Computed values

According to r2SCAN meta-GGA, ordered Mg2SnS0.5Te2.5 [P3m1] has a theoretical band gap of 0.16 eV.
According to r2SCAN meta-GGA, Mg4Sn3S7 [Imm2] (at 2 GPa) has a theoretical band gap of 0.32 eV.
At the HSE06 hybrid DFT level, ZnGd3O [R-3m] (on the lattice of MgGd3O) shows a theoretical band gap of 0.00 eV.
At the rVV10 level, C4H11NO2 [P21/c] (at 4.5 GPa) shows a theoretical band gap of 5.23 eV.
At the r2SCAN meta-GGA level, PdCoNi2Si8 [R-3m] (at 6 GPa) shows a theoretical band gap of 0.00 eV.
According to GW (G₀W₀@HSE06), NaP3O8 [C2/m] (-3% uniaxial strain along [001]) has a theoretical band gap of 8.72 eV.
According to DFT-LDA, TiTaIrRu5 [Pmm2] (on the lattice of TiTaIrCo5) has a theoretical band gap of 0.00 eV.
According to r2SCAN+D3(BJ), C22H16N2 [P21/c] has a theoretical band gap of 2.00 eV.
At the r2SCAN meta-GGA level, cubic caesium tantalate shows a theoretical band gap of 2.27 eV.
At the r2SCAN meta-GGA level, B6As5Sb [Pm] (-1% biaxial strain in the (100) plane) shows a theoretical band gap of 0.97 eV.
According to DFT (PBEsol), ordered In2Se0.5S0.5 [Amm2] has a theoretical band gap of 0.00 eV.
According to HSE06 hybrid DFT, BaAg2Ge3 [P6/mmm] (on the lattice of BaAg2Sn3) has a theoretical band gap of 0.00 eV.
At the PBEsol+DMFT level, Ca2MnI6 [R-3] shows a theoretical band gap of 4.11 eV.
According to GLLB-SC, In2ZrBr6 [P-31m] (at 3 GPa) has a theoretical band gap of 1.81 eV.
At the HSE06 hybrid DFT level, Ir3Si [I4/mcm] shows a theoretical band gap of 0.00 eV.
According to TM, Pt3O8 [R-3] has a theoretical band gap of 0.00 eV.
According to HSEsol, RbTaCl6 [R-3m] has a theoretical band gap of 3.79 eV.
At the TASK level, In4NAs2Sb [R3m] (-2% uniaxial strain along [0001]) shows a theoretical band gap of 0.00 eV.
According to HSE06 hybrid DFT, TiWMoCo [Imm2] has a theoretical band gap of 0.00 eV.
At the v2-sregTM level, GaBSbAs [Pmm2] shows a theoretical band gap of 0.00 eV.
At the HISS+SOC level, carbon diselenide [P-3m1] shows a theoretical band gap of 0.00 eV.
At the HSE06 hybrid DFT level, Cu6BiSbSe8 [Amm2] shows a theoretical band gap of 0.00 eV.
According to HSE06 hybrid DFT, Co2Ru4Ni6Cu3 [C2/m] (-0.75% uniaxial strain along [010]) has a theoretical band gap of 0.00 eV.
According to SG4, LiNbRuSi [F-43m] has a theoretical band gap of 0.25 eV.
At the DFT (PBEsol) level, Zn4Pb3SiAs8 [C2] shows a theoretical band gap of 0.00 eV.
According to r2SCAN meta-GGA, CuAl [Cmcm] has a theoretical band gap of 0.00 eV. In the lab, CuAl (body-centered orthorhombic) shows a band gap of 0 eV (metallic, no gap).
At the DFT (PBEsol) level, TiAlCr2N4 [Pmm2] (at 4.5 GPa) shows a theoretical band gap of 0.00 eV.
According to B3PW91, Ba2CoZnO2S2 [P3m1] has a theoretical band gap of 3.18 eV.
According to SCAN, Ca2Cu2ZnO2S2 [I4/mmm] (+3% biaxial strain in the (100) plane) has a theoretical band gap of 1.06 eV.
At the GLLB-SC level, C4H4O2 [P-1] (at 2 GPa) shows a theoretical band gap of 5.91 eV.
At the DD-RSH-CAM level, C8H20Cu2I2N4S4 [P-1] (at 0.5 GPa) shows a theoretical band gap of 4.72 eV.
At the r2SCAN meta-GGA level, Al2STe2 [Imm2] shows a theoretical band gap of 2.82 eV.